| crystal | space group | case | theory | remark | result |
|---|---|---|---|---|---|
| ZrAl | #63 | off-center Cl on Al's site | RPBE | not checked against measurements | E_f − E_f,min for Cl sites, Zr-rich limit bounded by zero native defect formation energy 0.00 eV; E_f − E_f,min for Cl sites, Al-rich limit bounded by zero native defect formation energy 0.00 eV; relative formation energy of Cl (most stable site = 0) at chemical potentials midway between the two limits 0.00 eV |
| PtSi | #62 | interstitial chlorine (Clᵢ) | DFT-PBEsol | not checked against measurements; the crystal distorts easily, so it may depend on the cell; a host atom left its site as it relaxed | E_f − E_f,min for Cl sites, Pt-rich limit bounded by zero native defect formation energy 3.08 eV; E_f − E_f,min for Cl sites, Si-rich limit bounded by zero native defect formation energy 2.63 eV; relative formation energy of Cl (most stable site = 0) at chemical potentials midway between the two limits 2.60 eV |
| Ru₂Si | #62 | interstitial chlorine (Clᵢ) | RPBE | not checked against measurements; a host atom left its site as it relaxed; may not be converged with the cell's size | E_f − E_f,min for Cl sites, Ru-rich limit bounded by zero native defect formation energy 2.40 eV; E_f − E_f,min for Cl sites, Si-rich limit bounded by zero native defect formation energy 2.44 eV; relative formation energy of Cl (most stable site = 0) at chemical potentials midway between the two limits 2.12 eV |
| Al₂Ca | #227 | interstitial chlorine (Clᵢ) | RPBE | not checked against measurements | E_f − E_f,min for Cl sites, Al-rich limit bounded by zero native defect formation energy 1.32 eV; E_f − E_f,min for Cl sites, Ca-rich limit bounded by zero native defect formation energy 1.62 eV; relative formation energy of Cl (most stable site = 0) at chemical potentials midway between the two limits 1.13 eV |
| Au | Fm-3m | interstitial Cl | DFT-r2SCAN | not checked against measurements; may not be converged with the cell's size | ΔE_f relative to the most stable Cl site 1.80 eV |
| MoSi₂ | #139 | interstitial chlorine (Clᵢ) | DFT-r2SCAN | not checked against measurements; may not be converged with the cell's size | E_f − E_f,min for Cl sites, Mo-rich limit bounded by zero native defect formation energy 6.15 eV; E_f − E_f,min for Cl sites, Si-rich limit bounded by zero native defect formation energy 5.78 eV; relative formation energy of Cl (most stable site = 0) at chemical potentials midway between the two limits 4.67 eV |
| Mo₅Si₃ | #140 | chlorine substituting for silicon (Cl_Si), Si at the 8h position | DFT-PBEsol | not checked against measurements | E_f − E_f,min for Cl sites, Mo-rich limit bounded by zero native defect formation energy 0.00 eV; E_f − E_f,min for Cl sites, Si-rich limit bounded by zero native defect formation energy 1.54 eV; relative formation energy of Cl (most stable site = 0) at chemical potentials midway between the two limits 0.20 eV |
| Pt₂Al₃ | #164 | interstitial chlorine (Clᵢ) | DFT-r2SCAN | not checked against measurements; a host atom left its site as it relaxed | E_f − E_f,min for Cl sites, Pt-rich limit bounded by zero native defect formation energy 0.37 eV; E_f − E_f,min for Cl sites, Al-rich limit bounded by zero native defect formation energy 2.40 eV; relative formation energy of Cl (most stable site = 0) at chemical potentials midway between the two limits 1.10 eV |
| Al3Ta | I4/mmm | chlorine on the aluminum site, the 2b Al site, D022 structure | DFT-PBEsol | not checked against measurements | E_f − E_f,min for Cl sites, Al-rich limit bounded by zero native defect formation energy 2.70 eV; E_f − E_f,min for Cl sites, Ta-rich limit bounded by zero native defect formation energy 0.00 eV; relative formation energy of Cl (most stable site = 0) at chemical potentials midway between the two limits 1.20 eV |
| AlAu | P2_1/m | Cl on the Al site, the 2e Al site whose nearest neighbor is Au at 2.61 Å, cell with β = 92° | DFT-PBEsol | not checked against measurements | E_f − E_f,min for Cl sites, Au-rich limit bounded by zero native defect formation energy 0.20 eV; E_f − E_f,min for Cl sites, Al-rich limit bounded by zero native defect formation energy 2.12 eV; relative formation energy of Cl (most stable site = 0) at chemical potentials midway between the two limits 1.16 eV |
| Al₃Zr | #139 | interstitial chlorine (Clᵢ), Al3Zr-type structure | DFT-PBEsol | not checked against measurements; a host atom left its site as it relaxed | E_f − E_f,min for Cl sites, Al-rich limit bounded by zero native defect formation energy 3.08 eV; E_f − E_f,min for Cl sites, Zr-rich limit bounded by zero native defect formation energy 1.89 eV; relative formation energy of Cl (most stable site = 0) at chemical potentials midway between the two limits 1.78 eV |
| RhSi | P213 | interstitial Cl | DFT-r2SCAN | not checked against measurements; a host atom left its site as it relaxed; may not be converged with the cell's size | E_f − E_f,min for Cl sites, Rh-rich limit bounded by zero native defect formation energy 4.96 eV; E_f − E_f,min for Cl sites, Si-rich limit bounded by zero native defect formation energy 3.58 eV; relative formation energy of Cl (most stable site = 0) at chemical potentials midway between the two limits 3.87 eV |
| Al₃V | #139 | off-center Cl on Al's site, Al(4d) site in the D0_22 phase | DFT-PBEsol | not checked against measurements; it's magnetic in only some functionals | E_f − E_f,min for Cl sites, Al-rich limit bounded by zero native defect formation energy 2.38 eV; E_f − E_f,min for Cl sites, V-rich limit bounded by zero native defect formation energy 0.09 eV; relative formation energy of Cl (most stable site = 0) at chemical potentials midway between the two limits 0.88 eV |
| Os2Al3 | I4/mmm | interstitial Cl | DFT-PBEsol | not checked against measurements | E_f − E_f,min for Cl sites, Os-rich limit bounded by zero native defect formation energy 2.56 eV; E_f − E_f,min for Cl sites, Al-rich limit bounded by zero native defect formation energy 2.17 eV; relative formation energy of Cl (most stable site = 0) at chemical potentials midway between the two limits 2.02 eV |
| PdAl | P213 | off-center Cl on Pd's site | RPBE | not checked against measurements | E_f − E_f,min for Cl sites, Pd-rich limit bounded by zero native defect formation energy 1.57 eV; E_f − E_f,min for Cl sites, Al-rich limit bounded by zero native defect formation energy 0.00 eV; relative formation energy of Cl (most stable site = 0) at chemical potentials midway between the two limits 0.12 eV |
| Al3Nb | I4/mmm | chlorine on the aluminum site, the 2b Al site, D022 structure | DFT-PBEsol | not checked against measurements | E_f − E_f,min for Cl sites, Al-rich limit bounded by zero native defect formation energy 2.95 eV; E_f − E_f,min for Cl sites, Nb-rich limit bounded by zero native defect formation energy 0.01 eV; relative formation energy of Cl (most stable site = 0) at chemical potentials midway between the two limits 0.91 eV |
| NiSi₂ | #225 | interstitial chlorine (Clᵢ) | DFT-r2SCAN | not checked against measurements; the real crystal may never be dilute in its defects; a host atom left its site as it relaxed; may depend on the cell's size | E_f − E_f,min for Cl sites, Ni-rich limit bounded by zero native defect formation energy 2.92 eV; E_f − E_f,min for Cl sites, Si-rich limit bounded by zero native defect formation energy 2.17 eV; relative formation energy of Cl (most stable site = 0) at chemical potentials midway between the two limits 2.55 eV |
| Ru | #194 | interstitial chlorine (Clᵢ) | DFT-r2SCAN | not checked against measurements | ΔE_f relative to the most stable Cl site 2.97 eV |
| TiSi₂ | #70 | interstitial chlorine (Clᵢ), a < b < c | RPBE | not checked against measurements; a host atom left its site as it relaxed | E_f − E_f,min for Cl sites, Ti-rich limit bounded by zero native defect formation energy 3.83 eV; E_f − E_f,min for Cl sites, Si-rich limit bounded by zero native defect formation energy 2.44 eV; relative formation energy of Cl (most stable site = 0) at chemical potentials midway between the two limits 2.99 eV |
| Rh₂Si | #62 | interstitial chlorine (Clᵢ) | DFT-r2SCAN | not checked against measurements; a host atom left its site as it relaxed | E_f − E_f,min for Cl sites, Rh-rich limit bounded by zero native defect formation energy 4.05 eV; E_f − E_f,min for Cl sites, Si-rich limit bounded by zero native defect formation energy 3.13 eV; relative formation energy of Cl (most stable site = 0) at chemical potentials midway between the two limits 2.65 eV |
| Ru₂Al₃ | #139 | off-center Cl on Ru's site | DFT-r2SCAN | not checked against measurements | E_f − E_f,min for Cl sites, Ru-rich limit bounded by zero native defect formation energy 3.21 eV; E_f − E_f,min for Cl sites, Al-rich limit bounded by zero native defect formation energy 0.00 eV; relative formation energy of Cl (most stable site = 0) at chemical potentials midway between the two limits 1.43 eV |
| TaSi2 | P6222 | interstitial Cl | DFT-r2SCAN | not checked against measurements; a host atom left its site as it relaxed | E_f − E_f,min for Cl sites, Ta-rich limit bounded by zero native defect formation energy 4.91 eV; E_f − E_f,min for Cl sites, Si-rich limit bounded by zero native defect formation energy 4.14 eV; relative formation energy of Cl (most stable site = 0) at chemical potentials midway between the two limits 3.87 eV |
| Al₂Ti | #65 | interstitial chlorine (Clᵢ), cell chosen so that a < b | DFT-PBEsol | not checked against measurements; a host atom left its site as it relaxed | E_f − E_f,min for Cl sites, Al-rich limit bounded by zero native defect formation energy 2.36 eV; E_f − E_f,min for Cl sites, Ti-rich limit bounded by zero native defect formation energy 1.43 eV; relative formation energy of Cl (most stable site = 0) at chemical potentials midway between the two limits 1.63 eV |
| CoSi | #198 | off-center Cl on Co's site | DFT-PBEsol | not checked against measurements | E_f − E_f,min for Cl sites, Co-rich limit bounded by zero native defect formation energy 3.92 eV; E_f − E_f,min for Cl sites, Si-rich limit bounded by zero native defect formation energy 0.00 eV; relative formation energy of Cl (most stable site = 0) at chemical potentials midway between the two limits 1.89 eV |
| Al₅W | #182 | interstitial chlorine (Clᵢ) | DFT-PBEsol | not checked against measurements; may not be converged with the cell's size | E_f − E_f,min for Cl sites, Al-rich limit bounded by zero native defect formation energy 2.04 eV; E_f − E_f,min for Cl sites, W-rich limit bounded by zero native defect formation energy 1.42 eV; relative formation energy of Cl (most stable site = 0) at chemical potentials midway between the two limits 1.17 eV |
| W5Si3 | I4/mcm | off-center Cl on W's site, the 4b W site | RPBE | not checked against measurements | E_f − E_f,min for Cl sites, W-rich limit bounded by zero native defect formation energy 0.25 eV; E_f − E_f,min for Cl sites, Si-rich limit bounded by zero native defect formation energy 0.20 eV; relative formation energy of Cl (most stable site = 0) at chemical potentials midway between the two limits 0.20 eV |
| Rh | Fm-3m | interstitial Cl | DFT-PBEsol | not checked against measurements | ΔE_f relative to the most stable Cl site 2.43 eV |
| Ni₃Si | #221 | interstitial chlorine (Clᵢ) | DFT-r2SCAN | not checked against measurements; a host atom left its site as it relaxed | E_f − E_f,min for Cl sites, Ni-rich limit bounded by zero native defect formation energy 4.29 eV; E_f − E_f,min for Cl sites, Si-rich limit bounded by zero native defect formation energy 2.99 eV; relative formation energy of Cl (most stable site = 0) at chemical potentials midway between the two limits 3.50 eV |
| Al₃Ti | #139 | interstitial chlorine (Clᵢ), D0₂₂ phase | DFT-PBEsol | not checked against measurements; a host atom left its site as it relaxed | E_f − E_f,min for Cl sites, Al-rich limit bounded by zero native defect formation energy 2.49 eV; E_f − E_f,min for Cl sites, Ti-rich limit bounded by zero native defect formation energy 2.70 eV; relative formation energy of Cl (most stable site = 0) at chemical potentials midway between the two limits 2.38 eV |
| LuSi | Cmcm | off-center Cl on Si's site | RPBE | not checked against measurements | E_f − E_f,min for Cl sites, Lu-rich limit bounded by zero native defect formation energy 0.00 eV; E_f − E_f,min for Cl sites, Si-rich limit bounded by zero native defect formation energy 0.92 eV; relative formation energy of Cl (most stable site = 0) at chemical potentials midway between the two limits 0.00 eV |
| CaSi₂ | #166 | interstitial chlorine (Clᵢ) | DFT-PBEsol | not checked against measurements; a host atom left its site as it relaxed | E_f − E_f,min for Cl sites, Ca-rich limit bounded by zero native defect formation energy 0.85 eV; E_f − E_f,min for Cl sites, Si-rich limit bounded by zero native defect formation energy 0.97 eV; relative formation energy of Cl (most stable site = 0) at chemical potentials midway between the two limits 0.15 eV |
| cubic Al2Pt | Fm-3m | Cl on the Al site | DFT-PBEsol | not checked against measurements | E_f − E_f,min for Cl sites, Pt-rich limit bounded by zero native defect formation energy 0.94 eV; E_f − E_f,min for Cl sites, Al-rich limit bounded by zero native defect formation energy 2.73 eV; relative formation energy of Cl (most stable site = 0) at chemical potentials midway between the two limits 1.84 eV |